Within ωB97M-V//ωB97X-D3(BJ), the gas-phase dissociative electron attachment e⁻ + GaPhCl2 → GaPhCl + Cl⁻ (remark: not checked against measurements) is found to have a thermodynamic threshold energy at 0 K of 0.83 eV.

An O atom (bonded to 2 Si at 1.61 to 1.65 Å with an angle of 149°; 3.4 Å from the defect's centre; 0.6 Å into the amorphous SiO2 from the interface) at a Si dangling bond (backed by three Si, a centre of the Pb family) (charge -1; 0.9 Å into the Si from the interface) in a stack of SiO2 on Si(001) (model 2) was studied in PBEsol ΔSCF on HSE06 geometries (remark: atoms' shifts narrowly missed their lab check; one small model of the interface), where its O 1s BE shift vs. the same atom without the defect equals -0.56 eV, its O 1s chemical shift due to initial-state effects, relative to the same atom in the defect-free system equals -0.53 eV and its final-state component of the O 1s CLS vs. the same atom in the defect-free cell equals -0.03 eV.

An O atom (bonded to 4 Zn; 2.97 Å from the defect) at an O vacancy holding one H (charge +1; as H on metal; the missing O was bonded to 1 In, 1 Ga and 1 Zn; nearest metals Ga at 2.0 Å, Zn at 2.0 Å, In at 2.5 Å, Zn at 3.2 Å and In at 3.4 Å) in am-InGaZnO4 was studied in r2SCAN (remark: not checked against measurements; a learned potential made the glass; without the cell's charged background, about 0.2 eV higher per unit of positive charge; with the core hole its sign may differ), where its initial-state oxygen 1s core-electron binding energy minus its mean value in the film without defects equals -0.06 eV and its initial-state chemical shift of the O 1s XPS binding energy from the same atom's defect-free value equals 0.14 eV.

the gas-phase reaction [Ga(OMe)3]2 → 2 Ga(OMe)3 was studied in ωB97M-V//PBE0-D3(BJ) (remark: not checked against measurements), where its reaction enthalpy for dissociation at 298 K equals 206.2 kJ/mol, its ΔG_rxn at 298 K and 1 bar equals 146 kJ/mol, its ΔG_rxn at 500 K and 1 bar equals 105 kJ/mol and its ΔG_rxn at 700 K and 1 bar equals 65 kJ/mol.

Within harmonic transition-state theory on rev-vdW-DF2, the dissociation of adsorbed CH3NCH into adsorbed CH3NC and H on the Al/Rh-terminated RhAl(110) surface (remark: this method missed its lab check on barriers; a much lower path may exist) is found to have a log10 of the rate constant of the forward reaction in s⁻¹ at 200 °C of 3.8, a log10 of the rate constant of the forward reaction in s⁻¹ at 300 °C of 5.7, a log10 of the rate constant of the forward reaction in s⁻¹ at 400 °C of 7.0 and a log10 of the reverse rate coefficient in s⁻¹ per surface site at 300 °C, for unit coverages of the reacting species of 2.5.

An ordered monolayer of the phosphonic acid C2H7O3P (R-PO(OH)2 → RPO3H* + ½ H2, R = ethyl) on clean Cu(111) single-crystal surface was studied in optB88-vdW on rev-vdW-DF2 geometries (remark: not checked against measurements; a small difference, which magnifies errors), where its energy change per molecule added on taking the packing density from 3.64 to 4.55 per nm² (negative if energy is released) equals -2.0 eV and its energy change per molecule added on taking the packing density from 4.55 to 5.21 per nm² (negative if energy is released) equals -0.8 eV.

Within PBEsol, the Σ5 (210)[001] symmetric tilt grain boundary in CsCl-type NiAl (remark: not checked against measurements) is found to have a grain boundary formation energy of 1.079 J/m2.

Within LAK, Ge2Lu2Mg (P4/mbm, tetragonal) (relaxed using the r2SCAN functional) is found to have a vF (Fermi-surface average) of 5.95 ×10⁵ m/s.

the gas-phase dissociative ionization e⁻ + Ti(vinyl)Cl3 → TiCl3 + C2H3⁺ + 2 e⁻ was studied in CCSD(T)//ωB97X-D3(BJ) (remark: not checked against measurements; some of this molecule's thresholds have a large triples correction), where its thermodynamic threshold energy at 0 K equals 11.34 eV.

Within r²SCAN on HSE06 geometries, Ti on the In site paired with a native O interstitial in c-In2O3 (charge 0, spin 1/2, on the In site with 6 O at a mean 2.19 Å, about C1 symmetry, nucleus: Ti with 7 O at 1.85 to 2.23 Å, part of the defect, 1.85 Å from the atom with the most spin) (remark: transition-metal guests' couplings missed their lab check; this charge is never the stable one; the orbital term is left out, and may be large; in a test radical the isotropic part was over 25% off the all-electron value) is found to have a dipolar hyperfine constant T for ⁴⁷Ti (A∥ = a_iso + 2T) of -0.08 MHz.

An O-site vacancy in OZn (total magnetization (μB): 0 for q = +2, 1 for q = +1) was studied in HISS + one-dimensional multiphonon theory with HSE06 coupling (remark: one charge is never the lowest (negative U); from an extrapolated curve; near or past the s-wave limit, so it only shows fast capture; such values missed their lab check badly, and real capture can be far faster), where its direct multiphonon-emission cross section for conduction-band electron capture at room temperature, q = +2 equals 1.3e-11 cm².

Within ωB97M-V//ωB97X-D3(BJ), the gas-phase dissociation SiF4(NMe3) → SiF3(NMe3) + F (remark: not checked against measurements) is found to have an energy required to break the bond at T = 0 K of 6.82 eV.